DFT results

rev-vdW-DF2 gives monoclinic AlBSb2 in C2/m an average first-shell bond length around the Sb site of 2.320 Å.
PBE+D3(BJ) predicts that rhombohedral Sb2Te2S in R3m (remark: doubtful: the result may have an error that comes from the set-up or the analysis) has an average first-shell bond length around the Sb site of 2.962 Å.
DFT (r2SCAN) predicts that monoclinic ZnNa6Sb2 in C2/m has an average first-shell bond length around the Sb site of 2.723 Å.
PBE+D3(BJ) gives monoclinic AlB5N5Sb in Cm an average first-shell bond length around the Sb site of 2.272 Å.
DFT (PBE) gives monoclinic Pb3Si3Sb8 in Pm an average first-shell bond length around the Sb site of 2.734 Å.
DFT (PBE) gives monoclinic Al2GaBSb4 in Pm an average first-shell bond length around the Sb site of 2.564 Å.
PBE+D3(BJ) gives monoclinic Al3B5Sb8 in Pm an average first-shell bond length around the Sb site of 2.298 Å.